DFT (r2SCAN) run on Ag4 Au1 Zn8 (Pmm2) finished: calculated band gap with spin-orbit coupling = 0.00 eV